{"compound": "Ir₃Sn₂Bi", "space_group": "P6̄2m", "method": "r²SCAN", "lowest principal resistivity ρ_min at 300 K (phonon scattering only) [μΩ-cm]": 4.75, "ratio of the largest to the smallest principal resistivity": 8.60, "Ziman resistivity ρe-ph at T = 77 K (r²SCAN) [μΩ-cm]": 2.24, "temperature coefficient of resistivity (TCR) due to electron-phonon scattering at 300 K, calculated with r2SCAN [% per K]": 0.348, "Drude relaxation time at 300 K (r2SCAN) [fs]": 19.3, "Drude plasma frequency calculated with r2SCAN [eV]": 4.68}
{"compound": "Pd₂AuCd", "space_group": "P4/mmm", "method": "GGA-PBEsol", "lowest principal resistivity ρ_min at 300 K (phonon scattering only) [μΩ-cm]": 2.07, "ratio of the largest to the smallest principal resistivity": 1.51, "Ziman resistivity ρe-ph at T = 77 K [μΩ-cm]": 0.50, "temperature coefficient of the phonon-limited resistivity at 300 K [% per K]": 0.350, "Drude scattering time τ at 300 K [fs]": 47.8, "Drude plasma frequency ωp from PBEsol [eV]": 6.19}
{"compound": "Sc₂Ti₃B₁₀", "space_group": "P6/mmm", "system": "spin-orbit: if heavy", "method": "r²SCAN", "lowest principal resistivity ρ_min at 300 K (phonon scattering only) [μΩ-cm]": 8.63, "electrical resistivity due to phonon scattering at 77 K in the Ziman approximation, using r2SCAN with any correction for spin-orbit interaction [μΩ-cm]": 0.21, "relative increase in electron-phonon resistivity with temperature at 300 K in r²SCAN (spin-orbit correction included, if any) [% per K]": 0.560, "Drude relaxation time at 300 K (r2SCAN, with any spin-orbit correction) [fs]": 25.2, "plasma frequency (r2SCAN, with any SOC correction) [eV]": 4.53, "r2SCAN resistivity of a square wire of width 8 nm at 300 K, including any spin-orbit correction [μΩ-cm]": 21.0}
{"compound": "Ni2FeO4", "space_group": "Fd-3m", "method": "GGA-PBEsol", "lowest principal resistivity ρ_min at 300 K (phonon scattering only) [μΩ-cm]": 316.43, "average transport spin polarization P (phonon scattering only) [%]": -100, "magnitude of the mean phonon-limited current spin polarization [%]": 100, "highest spin polarisation of the phonon-limited conductivity along any direction [%]": 100}
{"compound": "TiV2B2N", "space_group": "Pmmn", "system": "spin-orbit: if heavy", "method": "r²SCAN", "lowest principal resistivity ρ_min at 300 K (phonon scattering only) [μΩ-cm]": 24.26, "ratio of the largest to the smallest principal resistivity": 2.68, "electrical resistivity due to phonon scattering at 77 K in the Ziman approximation, using r2SCAN with any correction for spin-orbit interaction [μΩ-cm]": 1.61, "relative increase in electron-phonon resistivity with temperature at 300 K in r²SCAN (spin-orbit correction included, if any) [% per K]": 0.472, "Drude relaxation time at 300 K (r2SCAN, with any spin-orbit correction) [fs]": 13.5, "plasma frequency (r2SCAN, with any SOC correction) [eV]": 3.38}
{"compound": "LiNiGa", "space_group": "P-3m1", "system": "spin-orbit: if heavy", "method": "r²SCAN", "lowest principal resistivity ρ_min at 300 K (phonon scattering only) [μΩ-cm]": 9.11, "ratio of the largest to the smallest principal resistivity": 1.03, "electrical resistivity due to phonon scattering at 77 K in the Ziman approximation, using r2SCAN with any correction for spin-orbit interaction [μΩ-cm]": 1.44, "relative increase in electron-phonon resistivity with temperature at 300 K in r²SCAN (spin-orbit correction included, if any) [% per K]": 0.371, "Drude relaxation time at 300 K (r2SCAN, with any spin-orbit correction) [fs]": 13.3, "plasma frequency (r2SCAN, with any SOC correction) [eV]": 6.30}
{"compound": "GdMnNi₂Cu₂", "space_group": "Imm2", "method": "GGA-PBEsol", "lowest principal resistivity ρ_min at 300 K (phonon scattering only) [μΩ-cm]": 18.76, "average transport spin polarization P (phonon scattering only) [%]": -38, "magnitude of the mean phonon-limited current spin polarization [%]": 38, "highest spin polarisation of the phonon-limited conductivity along any direction [%]": 39}
{"compound": "Mo2RuAl4B2", "space_group": "Cmmm", "method": "GGA-PBEsol", "lowest principal resistivity ρ_min at 300 K (phonon scattering only) [μΩ-cm]": 20.82, "ratio of the largest to the smallest principal resistivity": 7.16, "Ziman resistivity ρe-ph at T = 77 K [μΩ-cm]": 3.37, "temperature coefficient of the phonon-limited resistivity at 300 K [% per K]": 0.425, "Drude scattering time τ at 300 K [fs]": 20.0, "Drude plasma frequency ωp from PBEsol [eV]": 2.59}
{"compound": "Dy2CuAg", "space_group": "Fm-3m", "method": "GGA-PBEsol", "lowest principal resistivity ρ_min at 300 K (phonon scattering only) [μΩ-cm]": 18.71, "ratio of the largest to the smallest principal resistivity": 1.00, "Ziman resistivity ρe-ph at T = 77 K [μΩ-cm]": 4.09, "temperature coefficient of the phonon-limited resistivity at 300 K [% per K]": 0.341, "Drude scattering time τ at 300 K [fs]": 10.0, "Drude plasma frequency ωp from PBEsol [eV]": 5.10}
{"compound": "Mg₈CuAg₂In₃", "space_group": "P4/mmm", "system": "spin-orbit: if heavy", "method": "r²SCAN", "lowest principal resistivity ρ_min at 300 K (phonon scattering only) [μΩ-cm]": 6.45, "ratio of the largest to the smallest principal resistivity": 2.28, "electrical resistivity due to phonon scattering at 77 K in the Ziman approximation, using r2SCAN with any correction for spin-orbit interaction [μΩ-cm]": 1.49, "relative increase in electron-phonon resistivity with temperature at 300 K in r²SCAN (spin-orbit correction included, if any) [% per K]": 0.353, "Drude relaxation time at 300 K (r2SCAN, with any spin-orbit correction) [fs]": 11.8, "plasma frequency (r2SCAN, with any SOC correction) [eV]": 7.23}
{"compound": "RbAg2Au3", "space_group": "Cmmm", "method": "r²SCAN", "lowest principal resistivity ρ_min at 300 K (phonon scattering only) [μΩ-cm]": 6.67, "ratio of the largest to the smallest principal resistivity": 3.58, "Ziman resistivity ρe-ph at T = 77 K (r²SCAN) [μΩ-cm]": 2.68, "temperature coefficient of resistivity (TCR) due to electron-phonon scattering at 300 K, calculated with r2SCAN [% per K]": 0.339, "Drude relaxation time at 300 K (r2SCAN) [fs]": 14.8, "Drude plasma frequency calculated with r2SCAN [eV]": 5.30}
{"compound": "Ni₆Zn", "space_group": "R3̄", "method": "GGA-PBEsol", "lowest principal resistivity ρ_min at 300 K (phonon scattering only) [μΩ-cm]": 3.81, "average transport spin polarization P (phonon scattering only) [%]": 89, "magnitude of the mean phonon-limited current spin polarization [%]": 89, "highest spin polarisation of the phonon-limited conductivity along any direction [%]": 90}
{"compound": "Fe₃Pd", "space_group": "Fm3̄m", "method": "GGA-PBEsol", "lowest principal resistivity ρ_min at 300 K (phonon scattering only) [μΩ-cm]": 4.18, "average transport spin polarization P (phonon scattering only) [%]": 95, "magnitude of the mean phonon-limited current spin polarization [%]": 95, "highest spin polarisation of the phonon-limited conductivity along any direction [%]": 95}
{"compound": "Na₅Ca₂N", "space_group": "R3̄m", "method": "r²SCAN", "lowest principal resistivity ρ_min at 300 K (phonon scattering only) [μΩ-cm]": 3.49}
{"compound": "LaGa₂", "space_group": "P6/mmm", "method": "r²SCAN", "lowest principal resistivity ρ_min at 300 K (phonon scattering only) [μΩ-cm]": 44.20, "ratio of the largest to the smallest principal resistivity": 2.09, "Ziman resistivity ρe-ph at T = 77 K (r²SCAN) [μΩ-cm]": 11.32, "temperature coefficient of resistivity (TCR) due to electron-phonon scattering at 300 K, calculated with r2SCAN [% per K]": 0.344, "Drude relaxation time at 300 K (r2SCAN) [fs]": 6.2, "Drude plasma frequency calculated with r2SCAN [eV]": 3.84}
{"compound": "TiVB₄", "space_group": "P6/mmm", "method": "r²SCAN", "lowest principal resistivity ρ_min at 300 K (phonon scattering only) [μΩ-cm]": 10.25, "ratio of the largest to the smallest principal resistivity": 1.38, "Ziman resistivity ρe-ph at T = 77 K (r²SCAN) [μΩ-cm]": 0.41, "temperature coefficient of resistivity (TCR) due to electron-phonon scattering at 300 K, calculated with r2SCAN [% per K]": 0.507, "Drude relaxation time at 300 K (r2SCAN) [fs]": 20.4, "Drude plasma frequency calculated with r2SCAN [eV]": 4.61}
{"compound": "Mn₇CoBi₄Sb₄", "space_group": "C2/m", "method": "GGA-PBEsol", "lowest principal resistivity ρ_min at 300 K (phonon scattering only) [μΩ-cm]": 31.73, "average transport spin polarization P (phonon scattering only) [%]": 77, "magnitude of the mean phonon-limited current spin polarization [%]": 77, "highest spin polarisation of the phonon-limited conductivity along any direction [%]": 83}
{"compound": "La₃Ru₂P₂O₄", "space_group": "I4/mmm", "system": "spin-orbit: if heavy", "method": "r²SCAN", "lowest principal resistivity ρ_min at 300 K (phonon scattering only) [μΩ-cm]": 20.46, "ratio of the largest to the smallest principal resistivity": 936.75, "electrical resistivity due to phonon scattering at 77 K in the Ziman approximation, using r2SCAN with any correction for spin-orbit interaction [μΩ-cm]": 3.19, "relative increase in electron-phonon resistivity with temperature at 300 K in r²SCAN (spin-orbit correction included, if any) [% per K]": 0.406, "Drude relaxation time at 300 K (r2SCAN, with any spin-orbit correction) [fs]": 25.1, "plasma frequency (r2SCAN, with any SOC correction) [eV]": 2.52}
{"compound": "NaCaNi₂H₆", "space_group": "Fm3̄m", "method": "GGA-PBEsol", "lowest principal resistivity ρ_min at 300 K (phonon scattering only) [μΩ-cm]": 2.05, "ratio of the largest to the smallest principal resistivity": 1.00, "Ziman resistivity ρe-ph at T = 77 K [μΩ-cm]": 0.10, "temperature coefficient of the phonon-limited resistivity at 300 K [% per K]": 0.842, "Drude scattering time τ at 300 K [fs]": 82.4, "Drude plasma frequency ωp from PBEsol [eV]": 5.39}
{"compound": "ScHfB₄", "space_group": "Pmma", "method": "GGA-PBEsol", "lowest principal resistivity ρ_min at 300 K (phonon scattering only) [μΩ-cm]": 8.18, "ratio of the largest to the smallest principal resistivity": 1.25, "Ziman resistivity ρe-ph at T = 77 K [μΩ-cm]": 0.40, "temperature coefficient of the phonon-limited resistivity at 300 K [% per K]": 0.545, "Drude scattering time τ at 300 K [fs]": 26.0, "Drude plasma frequency ωp from PBEsol [eV]": 4.47}
{"compound": "Ni₃GaTe₂", "space_group": "P6₃/mmc", "method": "r²SCAN", "lowest principal resistivity ρ_min at 300 K (phonon scattering only) [μΩ-cm]": 15.16, "ratio of the largest to the smallest principal resistivity": 14.89, "Ziman resistivity ρe-ph at T = 77 K (r²SCAN) [μΩ-cm]": 3.72, "temperature coefficient of resistivity (TCR) due to electron-phonon scattering at 300 K, calculated with r2SCAN [% per K]": 0.358, "Drude relaxation time at 300 K (r2SCAN) [fs]": 14.0, "Drude plasma frequency calculated with r2SCAN [eV]": 3.98}
{"compound": "DyAlB₄", "space_group": "Pbam", "method": "r²SCAN", "lowest principal resistivity ρ_min at 300 K (phonon scattering only) [μΩ-cm]": 7.23, "ratio of the largest to the smallest principal resistivity": 2.52, "Ziman resistivity ρe-ph at T = 77 K (r²SCAN) [μΩ-cm]": 0.72, "temperature coefficient of resistivity (TCR) due to electron-phonon scattering at 300 K, calculated with r2SCAN [% per K]": 0.534, "Drude relaxation time at 300 K (r2SCAN) [fs]": 24.2, "Drude plasma frequency calculated with r2SCAN [eV]": 4.10}
{"compound": "TiNbBi₂", "space_group": "P4mm", "method": "r²SCAN", "lowest principal resistivity ρ_min at 300 K (phonon scattering only) [μΩ-cm]": 11.65, "ratio of the largest to the smallest principal resistivity": 19.41, "Ziman resistivity ρe-ph at T = 77 K (r²SCAN) [μΩ-cm]": 3.16, "temperature coefficient of resistivity (TCR) due to electron-phonon scattering at 300 K, calculated with r2SCAN [% per K]": 0.355, "Drude relaxation time at 300 K (r2SCAN) [fs]": 23.6, "Drude plasma frequency calculated with r2SCAN [eV]": 3.49}
{"compound": "Hf₂Fe₃Co", "space_group": "R3̄m", "method": "GGA-PBEsol", "lowest principal resistivity ρ_min at 300 K (phonon scattering only) [μΩ-cm]": 30.16, "average transport spin polarization P (phonon scattering only) [%]": 53, "magnitude of the mean phonon-limited current spin polarization [%]": 53, "highest spin polarisation of the phonon-limited conductivity along any direction [%]": 67}
{"compound": "Sc₃Al₄Se", "space_group": "P4/mmm", "system": "spin-orbit: if heavy", "method": "r²SCAN", "lowest principal resistivity ρ_min at 300 K (phonon scattering only) [μΩ-cm]": 19.80, "ratio of the largest to the smallest principal resistivity": 1.23, "electrical resistivity due to phonon scattering at 77 K in the Ziman approximation, using r2SCAN with any correction for spin-orbit interaction [μΩ-cm]": 2.40, "relative increase in electron-phonon resistivity with temperature at 300 K in r²SCAN (spin-orbit correction included, if any) [% per K]": 0.388, "Drude relaxation time at 300 K (r2SCAN, with any spin-orbit correction) [fs]": 18.7, "plasma frequency (r2SCAN, with any SOC correction) [eV]": 3.52}
{"compound": "Zr₂TiB₆", "space_group": "P6/mmm", "method": "GGA-PBEsol", "lowest principal resistivity ρ_min at 300 K (phonon scattering only) [μΩ-cm]": 5.30, "ratio of the largest to the smallest principal resistivity": 1.48, "Ziman resistivity ρe-ph at T = 77 K [μΩ-cm]": 0.24, "temperature coefficient of the phonon-limited resistivity at 300 K [% per K]": 0.534, "Drude scattering time τ at 300 K [fs]": 51.0, "Drude plasma frequency ωp from PBEsol [eV]": 4.02}
{"compound": "MoRuB₄", "space_group": "Pmmn", "method": "GGA-PBEsol", "lowest principal resistivity ρ_min at 300 K (phonon scattering only) [μΩ-cm]": 5.11, "ratio of the largest to the smallest principal resistivity": 6.86, "Ziman resistivity ρe-ph at T = 77 K [μΩ-cm]": 0.62, "temperature coefficient of the phonon-limited resistivity at 300 K [% per K]": 0.477, "Drude scattering time τ at 300 K [fs]": 23.9, "Drude plasma frequency ωp from PBEsol [eV]": 4.47}
{"compound": "TcMn₃B₄", "space_group": "Cmc2₁", "method": "GGA-PBEsol", "lowest principal resistivity ρ_min at 300 K (phonon scattering only) [μΩ-cm]": 55.38, "average transport spin polarization P (phonon scattering only) [%]": -72, "magnitude of the mean phonon-limited current spin polarization [%]": 72, "highest spin polarisation of the phonon-limited conductivity along any direction [%]": 78}
{"compound": "Li2CaO", "space_group": "P4/nmm", "method": "r²SCAN", "lowest principal resistivity ρ_min at 300 K (phonon scattering only) [μΩ-cm]": 16.48, "ratio of the largest to the smallest principal resistivity": 1173, "Ziman resistivity ρe-ph at T = 77 K (r²SCAN) [μΩ-cm]": 3.45, "temperature coefficient of resistivity (TCR) due to electron-phonon scattering at 300 K, calculated with r2SCAN [% per K]": 0.377, "Drude relaxation time at 300 K (r2SCAN) [fs]": 13.0, "Drude plasma frequency calculated with r2SCAN [eV]": 3.90}
{"compound": "Sr4NiCu3", "space_group": "P-6m2", "system": "spin-orbit: if heavy", "method": "r²SCAN", "lowest principal resistivity ρ_min at 300 K (phonon scattering only) [μΩ-cm]": 14.62, "ratio of the largest to the smallest principal resistivity": 1.10, "electrical resistivity due to phonon scattering at 77 K in the Ziman approximation, using r2SCAN with any correction for spin-orbit interaction [μΩ-cm]": 2.90, "relative increase in electron-phonon resistivity with temperature at 300 K in r²SCAN (spin-orbit correction included, if any) [% per K]": 0.349, "Drude relaxation time at 300 K (r2SCAN, with any spin-orbit correction) [fs]": 26.5, "plasma frequency (r2SCAN, with any SOC correction) [eV]": 3.50}
{"compound": "CaZn₂Al₂Ge₂", "space_group": "P3̄m1", "method": "r²SCAN", "lowest principal resistivity ρ_min at 300 K (phonon scattering only) [μΩ-cm]": 17.04, "ratio of the largest to the smallest principal resistivity": 109.91, "Ziman resistivity ρe-ph at T = 77 K (r²SCAN) [μΩ-cm]": 4.48, "temperature coefficient of resistivity (TCR) due to electron-phonon scattering at 300 K, calculated with r2SCAN [% per K]": 0.358, "Drude relaxation time at 300 K (r2SCAN) [fs]": 19.6, "Drude plasma frequency calculated with r2SCAN [eV]": 3.13}
{"compound": "CuBe", "space_group": "Pm-3m", "method": "GGA-PBEsol", "lowest principal resistivity ρ_min at 300 K (phonon scattering only) [μΩ-cm]": 4.04, "ratio of the largest to the smallest principal resistivity": 1.00, "Ziman resistivity ρe-ph at T = 77 K [μΩ-cm]": 0.42, "temperature coefficient of the phonon-limited resistivity at 300 K [% per K]": 0.423, "Drude scattering time τ at 300 K [fs]": 13.4, "Drude plasma frequency ωp from PBEsol [eV]": 9.51}